DFT results

When SrGeOsO6 in C2 is calculated with hybrid DFT (HSE06), the theoretical energy gap is 1.83 eV.

When CoVAs in Pnma, No. 62 is calculated with hybrid DFT (HSE06), the theoretical energy gap is 0.00 eV.